Computed values

formula	symmetry	system	functional	remark	result	expt.
Nb₂AuC	P6₃/mmc, hexagonal	-	HSE06	-	density of states N(E) averaged over approximately EF ± 0.2 eV 0.441 states/eV per atom; isotropic shear modulus μ (Hill approximation) 82.73 GPa; Young's modulus (Voigt–Reuss–Hill average) 219.3 GPa; C11 330.7 GPa; C12 130.7 GPa; C13 159.9 GPa	-
Sr₂NiCuSb₂	P-6m2, hexagonal	-	PBEsol	-	Hill-averaged Poisson ratio 0.267; polycrystalline longitudinal sound velocity 4.114 km/s; transverse acoustic velocity vT in polycrystalline form 2.318 km/s; ΘD (elastic) 263.0 K	-
Sc₂Ga₂AlN₅	R3m, rhombohedral	-	r2SCAN	-	calculated lowest direct band-gap energy E_dir 2.898 eV	-
YIn₂GaN₄	P-42m, tetragonal	-	PET-OMat-S (machine-learned potential)	-	C44 64.74 GPa; Hill-averaged Poisson ratio 0.325; polycrystalline longitudinal sound velocity 5.587 km/s; transverse acoustic velocity vT in polycrystalline form 2.845 km/s; ΘD (elastic) 380.8 K	-
K₂VI₃F	Immm, orthorhombic	-	LDA	-	density of states N(E) averaged over approximately EF ± 0.2 eV 0.366 states/eV per atom; spin polarisation of the electronic states near the Fermi level 100 %; maximum local spin moment 3.060 μ_B	-
MnRuPdAl	F-43m, cubic	-	PBEsol	not the ground state	magnetic moment 1.00 Bohr magnetons per atom	-
LuAlO3	R3c	-	PBEsol	doubtful: two programs disagree under PBEsol	mean phonon thermal conductivity κph at a temperature of 300 K 7.663 W/m-K; in-plane (⊥ c) lattice thermal conductivity at 300 K 7.132 W/m-K; phonon thermal conductivity along the c-axis at 300 K 8.726 W/m-K; directionally averaged lattice thermal conductivity at 300 K without isotope scattering 7.666 W/m-K	LuAlO3 (perovskite, Pnma): thermal conductivity 11 W/(m K) (single crystal, undoped, approximate literature average), thermal conductivity 11 W/(m K) (298 K, undoped, average of literature values)
MgScAuCu	F-43m	on the lattice of MgScIrCu	r2SCAN	-	room-temperature resistivity 12.4 micro-ohm cm	-
ZrTiSi₂	P2₁/m, monoclinic	-	PET-OMat-S (machine-learned potential)	without LO-TO splitting	highest optical phonon frequency at Γ 409 cm⁻¹	-
Ba₂PtAu	Amm2, orthorhombic	-	r2SCAN+SOC	-	average volume per atom 31.4 Å³/atom	-
L12 niobium trialuminide	-	-	PBEsol	-	room-temperature resistivity 28.8 micro-ohm cm	NbAl3 (I4/mmm): resistivity 49 μΩ cm (293 K)
Cu₂PbCl₆	R3, rhombohedral	-	rVV10	-	average volume per atom 25.1 Å³/atom	-